First-principles data

compound, system, method, remark, energy of the heaped or upright form less the flat-lying form [eV]
"Al_5 on O-terminated TiN(111), O filling every site of the next N layer", unreacted adsorbed state, RPBE, "the same calculation in r2SCAN+rVV10 missed its lab check; a larger cell may hold a lower, longer shape; an idealized termination; the flat form isn't level", -0.36